First-principles data

MACE-MPA-0 (machine-learned potential) predicts that ordered In$_{0.4}$Al$_{0.6}$As (Imm2) has a transverse speed of sound in a polycrystal of 2.490 km/s and an elastic Debye temperature of 281.6 K.
GGA-PBEsol predicts that ordered In$_{0.5}$Ga$_{0.5}$AlO$_3$ (R3) has a transverse speed of sound in a polycrystal of 4.234 km/s and an elastic Debye temperature of 656.8 K.
GGA-PBEsol predicts that ordered CsMg$_{0.5}$Zn$_{0.5}$F$_3$ (Fm$\bar{3}$m) has a transverse speed of sound in a polycrystal of 2.622 km/s and an elastic Debye temperature of 355.7 K.
MACE-MPA-0 (machine-learned potential) predicts that Zn$_2$CdSSe$_2$ (P1) has a transverse speed of sound in a polycrystal of 2.103 km/s and an elastic Debye temperature of 241.4 K.
GGA-PBEsol predicts that ordered CdTe$_{0.75}$Se$_{0.25}$ (P$\bar{4}$3m) has a transverse speed of sound in a polycrystal of 1.573 km/s and an elastic Debye temperature of 164.8 K.
SevenNet-0 (machine-learned potential) predicts that ordered Al$_2$Sn$_{0.5}$Si$_{0.5}$O$_5$ (Amm2) has a transverse speed of sound in a polycrystal of 4.590 km/s and an elastic Debye temperature of 699.1 K.
GGA-PBEsol predicts that LuInTa$_2$O$_8$ (P2) has a transverse speed of sound in a polycrystal of 2.683 km/s and an elastic Debye temperature of 388.8 K.
PET-OMat-S (machine-learned potential) predicts that Pt$_3$SiGe (Cmcm) has a transverse speed of sound in a polycrystal of 1.934 km/s and an elastic Debye temperature of 257.7 K.
GGA-PBE gives YSc$_2$F$_9$ (P$\bar{3}$m1) a transverse speed of sound in a polycrystal of 3.660 km/s and an elastic Debye temperature of 464.2 K.
GGA-PBEsol gives Ru$_2$CoCu (Pmmm) (remark: doubtful) a transverse speed of sound in a polycrystal of 3.307 km/s and an elastic Debye temperature of 479.9 K.
GGA-PBEsol gives ordered Sr$_2$Mg$_{0.5}$Zn$_{0.5}$N$_2$ (Cmmm) (remark: doubtful: it relaxed to a cell whose proportions differ from the given one's by over 8%) a transverse speed of sound in a polycrystal of 2.840 km/s and an elastic Debye temperature of 352.3 K.
GGA-PBEsol predicts that ordered Na$_{0.75}$Li$_{0.25}$H (Pm$\bar{3}$m) has a transverse speed of sound in a polycrystal of 4.201 km/s and an elastic Debye temperature of 593.1 K.
GGA-PBE predicts that LaYB4C4 (P4/m) has a transverse speed of sound in a polycrystal of 4.860 km/s and an elastic Debye temperature of 719.7 K.
PET-OMat-S (machine-learned potential) gives V4Co4SnSi3 (P-43m) a transverse speed of sound in a polycrystal of 3.678 km/s and an elastic Debye temperature of 506.7 K.
GGA-PBE predicts that ordered AlP$_{0.2}$As$_{0.8}$ (Imm2) has a transverse speed of sound in a polycrystal of 3.500 km/s and an elastic Debye temperature of 407.2 K.
MACE-MPA-0 (machine-learned potential) predicts that MnCoFe$_4$O$_8$ (F$\bar{4}$3m) has a transverse speed of sound in a polycrystal of 3.533 km/s and an elastic Debye temperature of 521.1 K.